With PBEsol, we obtain for a single Rh adatom on Rh(111) with a quarter monolayer of I (remark: the added element's arrangement is assumed) a distance to the nearest Rh atom (at its lowest site) of 2.57 Å, a height above the clean surface's outermost atom (at its lowest site) of -0.04 Å, a Bader charge (at its lowest site) of -0.06 e and a magnitude of its Hirshfeld spin moment (at its lowest site) of 0.00 μB.